Simulation summary

formula	space group	theory	computed bandgap [eV]
Hg2SrLi	Fm-3m	r2SCAN	0.00